First-principles data

- AlAs (F-43m), PKA on the Al sublattice, one 17.2 eV recoil event along [1 1 0.17] in a 144-atom cell at 0 K, 4-fold coordinated by As, launched 28° from the vector to a bonded neighbour, initial line of flight passing 0.5 Å from the Al atom 4.0 Å ahead: PBEsol on r2SCAN geometries (remark: not checked against measurements) E_stored (relaxed defect configuration) 4.61 eV
- Sb2Te3, recoiling Te atom, tetradymite structure, bonded to 3 Sb, 140-atom cell at 0 K, at r2SCAN+rVV10's lattice, kicked along [0.09 0.91 -1 0.08], 16° from pointing at a bonded neighbour, on a line that passes 0.8 Å from the Sb atom 2.9 Å ahead, one trajectory after a recoil of 17.2 eV: HSE06 on r2SCAN geometries (remark: not checked against measurements) E_stored (relaxed defect configuration) 0.98 eV
- AlF3, recoiling F atom, α-AlF3 structure, bonded to 2 Al, 176-atom cell at 0 K, kicked about 3° off [-1010], 78° from pointing at a bonded neighbour, on a line that passes 0.2 Å from the F atom 3.4 Å ahead: r2SCAN molecular dynamics (remark: not checked against measurements) stored energy of the relaxed damage for a recoil energy of 20.6 eV 5.49 eV
- InGaAs2, recoiling In atom, CuAu-ordered zinc blende structure, bonded to 4 As, 144-atom cell at 0 K, kicked about 3° off [100], 56° from pointing at a bonded neighbour, on a line that passes 1.9 Å from the As atom 4.5 Å ahead, one trajectory after a recoil of 18.8 eV: RPBE on r2SCAN geometries (remark: not checked against measurements) E_stored (relaxed defect configuration) 4.39 eV
- WSe2, recoiling Se atom, 2H polytype, bonded to 3 W, 150-atom cell at 0 K, at r2SCAN+rVV10's lattice, kicked along [-0.11 -0.89 1 -0.55], 104° from pointing at a bonded neighbour, on a line that passes 1.2 Å from the Se atom 4.9 Å ahead, one trajectory after a recoil of 11.9 eV: RPBE on r2SCAN geometries (remark: not checked against measurements) E_stored (relaxed defect configuration) 6.65 eV
- SiC (P63mc), recoiling Si atom, 4H polytype, on one of the polytype's inequivalent sites, bonded to 4 C, 192-atom cell at 0 K, kicked along [1 -0.61 -0.39 0.7], 33° from pointing at a bonded neighbour, on a line that passes 0.7 Å from the Si atom 3.0 Å ahead: r2SCAN molecular dynamics (remark: not checked against measurements) stored energy of the relaxed damage for a recoil energy of 81 eV 6.46 eV, stored energy of the relaxed damage for a recoil energy of 88.7 eV 10.44 eV
- BN (F-43m), PKA on the N sublattice, one 56.3 eV recoil event along [0.32 -0.48 1] in a 184-atom cell at 0 K, 4-fold coordinated by B, launched 26° from the vector to a bonded neighbour, initial line of flight passing 0.6 Å from the N atom 4.4 Å ahead: HSE06 on r2SCAN geometries (remark: not checked against measurements) E_stored (relaxed defect configuration) 15.31 eV
- AlSb (F-43m), PKA on the Sb sublattice, single 14.3 eV recoil along [0.17 -1 0.01] in a 144-atom cell at 0 K, 4-fold Al coordination, launched 48° from the vector to a bonded neighbour, initial line of flight passing 1.8 Å from the Al atom 4.8 Å ahead: PBEsol on r2SCAN geometries (remark: not checked against measurements) E_stored (relaxed defect configuration) 5.97 eV
- MoS2, PKA on the Mo sublattice, 2H polytype, 6-fold S-coordinated, 150-atom supercell at 0 K, r2SCAN+rVV10 lattice constants, recoil along [1 -0.71 -0.29 -0.73], 24° from the nearest bond direction, impact parameter 1.0 Å to the S atom 2.2 Å ahead, single trajectory at a 20.6 eV recoil: PBEsol on r2SCAN geometries (remark: not checked against measurements; run without spin, though a magnetic state lies lower) E_stored (relaxed defect configuration) 8.40 eV